{"formula": "a-InGaZnO4", "case": "Ga atom (neighbours O at 1.83, 1.83 and 1.85 Å; nearest metal Zn at 3.03 Å; 1.85 Å from the defect) with the most spin in its sphere at an O vacancy (charge +1; the missing O was bonded to 1 In, 1 Ga and 1 Zn; nearest metals Ga at 1.9 Å, Zn at 2.3 Å, In at 2.5 Å, Zn at 3.2 Å and In at 3.4 Å)", "xc": "LAK on r2SCAN geometries", "remark": "not checked against measurements; a learned potential made the glass; it may ionize in a larger cell; the isotropic part lacks core polarization; this form is never the stable one in HSE06", "isotropic ⁶⁹Ga hyperfine coupling [MHz]": 1941, "principal ⁶⁹Ga hyperfine value (smallest in size) [MHz]": 1874, "principal ⁶⁹Ga hyperfine value (middle in size) [MHz]": 1875, "principal ⁶⁹Ga hyperfine value (largest in size) [MHz]": 2072}
{"formula": "a-Ga2O3", "case": "Ga atom (neighbours O at 1.84, 1.88, 1.92 and 1.99 Å; nearest metal Ga at 2.72 Å; 1.82 Å from the defect) at an O vacancy holding one H (charge 0; as H on metal; the missing O was bonded to 3 Ga; nearest metals Ga at 1.8 Å, Ga at 1.8 Å, Ga at 2.5 Å, Ga at 3.1 Å and Ga at 3.4 Å)", "xc": "LAK on r2SCAN geometries", "remark": "not checked against measurements; a learned potential made the glass; the isotropic part lacks core polarization; this form is never the stable one in HSE06", "isotropic ⁶⁹Ga hyperfine coupling [MHz]": 338, "principal ⁶⁹Ga hyperfine value (smallest in size) [MHz]": 313, "principal ⁶⁹Ga hyperfine value (middle in size) [MHz]": 316, "principal ⁶⁹Ga hyperfine value (largest in size) [MHz]": 386}
{"formula": "amorphous Ga-Zn mixed oxide with a molar Ga-to-Zn ratio of 5:1", "case": "Ga atom (neighbours O at 1.88, 1.92, 2.00, 2.01 and 2.03 Å; nearest metal Ga at 2.85 Å; 4.36 Å from the defect) at an O vacancy holding two H (charge +1; as H2; the missing O was bonded to 3 Ga; nearest metals Ga at 1.7 Å, Ga at 2.6 Å, Ga at 2.8 Å, Ga at 2.9 Å and Ga at 3.4 Å)", "xc": "LAK on r2SCAN geometries", "remark": "not checked against measurements; a learned potential made the glass; the isotropic part lacks core polarization; this form is never the stable one in HSE06", "isotropic ⁶⁹Ga hyperfine coupling [MHz]": 73.1, "principal ⁶⁹Ga hyperfine value (smallest in size) [MHz]": 70.3, "principal ⁶⁹Ga hyperfine value (middle in size) [MHz]": 70.4, "principal ⁶⁹Ga hyperfine value (largest in size) [MHz]": 78.5}